Within vdW-DF-cx, titanium(IV) telluride in P6_3mc, No. 186 is found to have a density of states within about 0.2 eV of the Fermi energy of 0.519 states/eV per atom.
A (110)-oriented surface of RuRhPt2Al4 in P4mm, No. 99 (8.7 Å slab) was studied in HSE06, where its density of states within about 0.2 eV of the Fermi energy equals 0.217 states/eV per atom.
Within LDA, a (100)-oriented surface of Zr2Te in C2/m, No. 12 (22.8 Å slab) is found to have a density of states within about 0.2 eV of the Fermi energy of 0.940 states/eV per atom.
A (11-20)-oriented surface of ScAuGa in P6_3/mmc, No. 194 (6.6 Å slab) was studied in LDA (remark: doubtful), where its density of states within about 0.2 eV of the Fermi energy equals 0.902 states/eV per atom.
Within PBEsol, a (100)-oriented surface of Co6Pd in I4/mmm, No. 139 (5.1 Å slab) (remark: doubtful: the cells may differ in a second way, such as a distortion that only some of them made, so their differences needn't come from the stated change) is found to have a density of states within about 0.2 eV of the Fermi energy of 1.153 states/eV per atom and a near-E_F spin polarization of -71.39 %.
Pt8Ge in I4/mmm was studied in r2SCAN+SOC, where its density of states within about 0.2 eV of the Fermi energy equals 0.961 states/eV per atom.
Within HISS, a sheet of WSnS4 in Pmmn (4 layers) is found to have a density of states within about 0.2 eV of the Fermi energy of 0.175 states/eV per atom.
Within SCAN+rVV10, Mg3VRh4 in P4/mmm is found to have a density of states within about 0.2 eV of the Fermi energy of 0.576 states/eV per atom, a near-E_F spin polarization of 27.67 % and a highest spin magnetic moment among all atomic sites of 0.297 Bohr magnetons.